r2SCAN meta-GGA run on monoclinic La4S2TeSeH4 in C2/m, no. 12, (010) plane strained biaxially by -0.75% finished: volume = 19.6 Å³/atom
GGA-PBEsol run on orthorhombic PdNb in Pmma, no. 51, at the lattice parameters of VPd finished: density of states within about 0.2 eV of the Fermi level = 0.765 states/eV per atom, mean Fermi velocity = 4.474 10⁵ m/s
HSE06 hybrid DFT run on WC-type ZrTe, uniaxial [11-20] strain of +0.75% finished: lowest optical phonon at the zone centre (negative if imaginary) = 207.9 cm⁻¹
r2SCAN meta-GGA run on Ga2Sc3N5 in R3m, on the lattice of Ga2Al3N5 (remark: without LO-TO splitting) finished: highest zone-center phonon frequency = 900 cm-1
GGA-PBEsol run on CdTe, +1% strain along [111], no Poisson relaxation finished: energy relative to the unstrained cell = 0.696 meV/atom, uniaxial stress, positive in tension = 0.673 GPa
GGA-PBEsol run on orthorhombic Zn2Mg2STe3 in Pmm2, no. 25 (remark: without LO-TO splitting) finished: highest zone-center phonon frequency = 338 cm-1
HSE06 hybrid DFT run on pyrite-type SiN2, +2% strain along [111], no Poisson relaxation finished: calculated band gap = 6.36 eV
SCAN run on orthorhombic Co3FeB2 in Fmm2, no. 42 finished: net magnetic moment = 1.09 μB/atom
r2SCAN meta-GGA run on orthorhombic HfCu2BaS4 in I222, no. 23, uniaxial [100] strain of +1.2% (remark: without LO-TO splitting) finished: highest zone-center phonon frequency = 359 cm-1
PET-OMat-S (machine-learned potential) run on Ga3AlAs4 in P-4m2 finished: mean lattice thermal conductivity at 300 K = 26.26 W/(m K), lattice thermal conductivity across the c axis at 300 K = 28.55 W/(m K), lattice thermal conductivity along the c axis at 300 K = 21.68 W/(m K), mean lattice thermal conductivity at 300 K with a single isotope of each element = 26.65 W/(m K)
HISS run on orthorhombic CuBiO4 in Cmmm, no. 65, (001) plane strained biaxially by -1% (remark: doubtful: it relaxed to a cell whose proportions differ from the given one's by over 8%) finished: volume = 11.0 Å³/atom
SCAN run on tetragonal ZrHfCB in P4/mmm, no. 123 (remark: doubtful: it includes the strain energy of another functional's geometry) finished: formation energy = -0.72 eV/atom